Calculated properties

PET-OMat-S (machine-learned potential) predicts that a neutral Sc monovacancy (site 1 of 2) in ordered Sc₀.₈In₀.₂N in C2/m, #12 (supercell size: 30 atoms, reference: pure elements) has a formation energy of 8.8 eV.